formula; symmetry; system; method; result; measured
Ga3AlN4; Cm, monoclinic; -; PBEsol; cell volume per atom 11.1 Å³/atom; -
bcc iron; Im-3m, cubic; (001) surface plane, 7.1 Å thick film; r2SCAN; work function 3.70 eV; work function 4.4 eV ((001) face, approximate value)
β-NaFeO2-type lithium indium diselenide; -; (010) surface plane, 8.4 Å thick film; r2SCAN; CBM depth below vacuum 3.94 eV; -
Na2MgSn; P63/mmc, hexagonal; neutral Va_Mg, +1.5% biaxial strain in the (0001) plane, 32-atom supercell; revPBE; maximum atom-resolved spin moment 0.002 μB; -
SiAs2O7; P21/c, monoclinic; -; r2SCAN; theoretical band gap E_g 3.11 eV; -
SnPtS3Se; Pm; -; HSE06@PBE; theoretical minimum direct band gap 1.407 eV; -
LiCuO; C2/m, monoclinic; neutral Va_Cu (5-fold site), 24-atom supercell, referenced to the pure elements; SevenNet-l3i5 (machine-learned potential); E_f -0.10 eV; -
rhombohedral perovskite lanthanum aluminate; -; -; PBE; formation energy per atom -3.27 eV/atom; formation enthalpy -1801.6 kJ/mol (perovskite, 298 K)
TiTaNbC3; Imm2, orthorhombic; -; PBEsol; formation energy per atom -0.79 eV/atom; -
PbSnSSe; R3m, rhombohedral; (11-20) surface plane, 8.4 Å thick film; rev-vdW-DF2; CBM depth below vacuum 3.77 eV; -
SrMn2P2; P-3m1, trigonal; -; PBEsol; "D(E) averaged from about 0.2 eV below to about 0.2 eV above E_F 0.684 states/eV per atom; spin polarization P close to the Fermi level 14.42 %; maximum atom-resolved spin moment 1.813 μB"; -
Bi4S3Se3; C2/m, monoclinic; sheet, number of layers: 1; PBE+D3; CBM depth below vacuum 5.14 eV; -